* 4H-SiC (space group P6₃mc) with 1.56% of the Si atoms replaced by Ga (7.6×10²⁰ cm⁻³), periodic array of neutral dopants, site beside 4 C (hexagonal), at the undoped r2SCAN lattice, site symmetry 3m, no spin-orbit coupling: r²SCAN (remark: the same calculation in HSE06 missed its lab check; another form is close in energy, and other methods may prefer it) calculated change in E_g with doping (host-like valence edge to host-like conduction edge) -0.041 eV